With r²SCAN, we obtain for GdYbLuO₄ [Pmc2₁] an energy change from FM to the most stable non-FM ordering of 0.0 meV per magnetic atom. With r²SCAN, we obtain for RbRuIO₆ [Imma] an energy change from FM to the most stable non-FM ordering of -136 meV per magnetic atom.